Simulation summary

formula, symmetry, method, result
monoclinic MnCoSi2, P21, r2SCAN meta-GGA, orbital-resolved DOS at EF for Mn 3d (eV⁻¹ per Mn atom) 0.59; orbital-resolved DOS at EF for Co 3d (eV⁻¹ per Co atom) 0.44; orbital-resolved DOS at EF for Si 3p (eV⁻¹ per Si atom) 0.053
hexagonal BaIr2In9, P6/mmm, r2SCAN meta-GGA, bulk modulus B 69 GPa